Computed values

crystal & case & functional & remark & total energy minus the combined energy of 0.75 BaTiO3 and 0.25 NaTaO3, each in the perovskite structure [meV per formula unit] \\
\hline
(Na, Ta) co-substituted perovskite BaTiO3 (2 Na on Ba sites and 2 Ta on Ti sites per 8 formula units) & one quasi-random cell, stress-free & PBEsol & not checked against measurements & 66.8 \\